DFT results

defect complex V_O + 2 F near the heterointerface of an amorphous La2O3 film on amorphous SiO2, 1.8 Å into the amorphous La2O3 from interface 1; HISS (remark: one site in one model; a metastable level in HSE06; includes a wider rearrangement of the stack; involves a charge at which the stack's own anions bond to each other; the same calculation in HSE06 missed its lab check); transition level above valence band of amorphous La2O3 (+2/+1) 2.47 eV